We ran ωB97M-V//PBE0-D3(BJ) on the gas-phase reaction Sc(OMe)3 + H2O → Sc(OH)(OMe)2 + MeOH (remark: not checked against measurements; the saddle lies below the separated products; the reactants first form a complex; the barrier from the reactants' complex may be much higher) and found that its Gibbs free energy of activation at 298 K and 1 bar (one step, relative to separated reactants) is -23 kJ/mol, its Gibbs free energy of activation at 500 K and 1 bar (one step, relative to separated reactants) is 7 kJ/mol and its Gibbs free energy of activation at 700 K and 1 bar (one step, relative to separated reactants) is 37 kJ/mol.